compound, symmetry, case, functional, remark, result
BaPd3, No. 166, interstitial hydrogen, r²SCAN, -, single-atom hydrogen binding energy in the host 0.52 eV; V(host + one H atom) − V(host) 5.3 Å3
Y6Pd7, No. 148, interstitial hydrogen, r²SCAN, -, single-atom hydrogen binding energy in the host 0.39 eV; V(host + one H atom) − V(host) -1.4 Å3; change in total magnetic moment of the cell on adding one H atom 0.00 Bohr magnetons
Dy2Tm3Pd2Tl, No. 121, interstitial hydrogen, r²SCAN, 4f moments left out, single-atom hydrogen binding energy in the host 1.24 eV; V(host + one H atom) − V(host) 0.0 Å3; change in total magnetic moment of the cell on adding one H atom -1.17 Bohr magnetons
Pd3B, No. 62, interstitial hydrogen, r²SCAN, -, single-atom hydrogen binding energy in the host -0.20 eV; V(host + one H atom) − V(host) 2.3 Å3; change in total magnetic moment of the cell on adding one H atom 0.00 Bohr magnetons
HoPtIn, P-62m, interstitial H, r²SCAN, 4f moments left out, single-atom hydrogen binding energy in the host 0.39 eV; V(host + one H atom) − V(host) 5.4 Å3; change in total magnetic moment of the cell on adding one H atom 0.00 Bohr magnetons
Tb5Ni2In, No. 140, interstitial hydrogen, r²SCAN, -, single-atom hydrogen binding energy in the host 1.20 eV; V(host + one H atom) − V(host) 0.7 Å3
CaPd3, No. 221, interstitial hydrogen, r²SCAN, -, single-atom hydrogen binding energy in the host 0.57 eV; V(host + one H atom) − V(host) 2.6 Å3; change in total magnetic moment of the cell on adding one H atom 0.00 Bohr magnetons
TbNiBC, No. 129, interstitial hydrogen, r²SCAN, 4f moments left out, single-atom hydrogen binding energy in the host -0.21 eV; V(host + one H atom) − V(host) 1.3 Å3; change in total magnetic moment of the cell on adding one H atom 0.00 Bohr magnetons
NdIr3B2, No. 191, interstitial hydrogen, GGA-PBEsol, 4f moments left out, single-atom hydrogen binding energy in the host -0.46 eV; V(host + one H atom) − V(host) 3.0 Å3; change in total magnetic moment of the cell on adding one H atom 0.00 Bohr magnetons
SrTbAl4, No. 166, interstitial hydrogen, r²SCAN, 4f moments left out, single-atom hydrogen binding energy in the host 0.01 eV; V(host + one H atom) − V(host) 3.3 Å3; change in total magnetic moment of the cell on adding one H atom 0.00 Bohr magnetons
LaRe4Al8, No. 139, interstitial hydrogen, GGA-PBE, -, single-atom hydrogen binding energy in the host 0.26 eV; V(host + one H atom) − V(host) 1.1 Å3; change in total magnetic moment of the cell on adding one H atom 0.00 Bohr magnetons
D024 ZrPd3, No. 194, interstitial hydrogen, r²SCAN, -, single-atom hydrogen binding energy in the host -0.47 eV; V(host + one H atom) − V(host) 4.2 Å3; change in total magnetic moment of the cell on adding one H atom 0.00 Bohr magnetons
LuCu4Al8, No. 139, interstitial hydrogen, r²SCAN, -, single-atom hydrogen binding energy in the host -0.74 eV; V(host + one H atom) − V(host) 2.7 Å3; change in total magnetic moment of the cell on adding one H atom 0.00 Bohr magnetons
L10 FeNi, -, interstitial hydrogen, r²SCAN, -, single-atom hydrogen binding energy in the host -0.15 eV; V(host + one H atom) − V(host) 2.2 Å3; change in total magnetic moment of the cell on adding one H atom -0.22 Bohr magnetons; loss of net moment upon insertion of a single hydrogen atom 0.22 Bohr magnetons
TbPd2P2, I4/mmm, interstitial H, r²SCAN, 4f moments left out, single-atom hydrogen binding energy in the host -1.02 eV; V(host + one H atom) − V(host) 10.0 Å3; change in total magnetic moment of the cell on adding one H atom 0.00 Bohr magnetons
Li11Ir7Pt4Ga22, I4/mmm, interstitial H, r²SCAN, -, single-atom hydrogen binding energy in the host -0.66 eV; V(host + one H atom) − V(host) 8.1 Å3; change in total magnetic moment of the cell on adding one H atom 0.00 Bohr magnetons